Sn2Cu2Ni3Co (space group Fmmm), at 1.5 GPa / HISS / electronic density of states near the Fermi level (within about 0.2 eV) 0.214 states/eV per atom
IrCaAs (space group P-6m2) / LDA (VWN) / electronic density of states near the Fermi level (within about 0.2 eV) 0.628 states/eV per atom / mean carrier speed at the Fermi energy 5.139 10⁵ m/s
GaZnIr2 (space group P4/mmm) / HISS+SOC / electronic density of states near the Fermi level (within about 0.2 eV) 0.173 states/eV per atom / mean carrier speed at the Fermi energy 11.15 10⁵ m/s
Al2CuMo5 (space group P-4m2) / HSE / electronic density of states near the Fermi level (within about 0.2 eV) 0.476 states/eV per atom
SbTe3 (space group P4/mmm) / N12 (remark: doubtful) / electronic density of states near the Fermi level (within about 0.2 eV) 0.543 states/eV per atom / mean carrier speed at the Fermi energy 11.95 10⁵ m/s
Ga3AsSb2 (space group P3m1) / GAM / electronic density of states near the Fermi level (within about 0.2 eV) 0.044 states/eV per atom
Rh5Ta3 (space group Cmmm), -0.8% biaxial strain in the (001) plane / WC / electronic density of states near the Fermi level (within about 0.2 eV) 0.813 states/eV per atom
Cu4SrAs2 (space group R-3m) / TM / electronic density of states near the Fermi level (within about 0.2 eV) 0.245 states/eV per atom
TiAsH (space group F-43m) / MS2 / electronic density of states near the Fermi level (within about 0.2 eV) 0.664 states/eV per atom / mean carrier speed at the Fermi energy 1.945 10⁵ m/s
W4MoZr (space group F-43m) / LAK / electronic density of states near the Fermi level (within about 0.2 eV) 0.880 states/eV per atom
Au6PdAg (space group I4/mmm) / MS0 (remark: doubtful) / electronic density of states near the Fermi level (within about 0.2 eV) 0.319 states/eV per atom
Mn2ScSi2 (space group I4/mmm), on the lattice of ErMn2Si2 / PBEsol+SOC / electronic density of states near the Fermi level (within about 0.2 eV) 0.604 states/eV per atom / maximum site-projected spin moment 1.869 μB / max. abs. orbital moment on a single atom 0.027 μB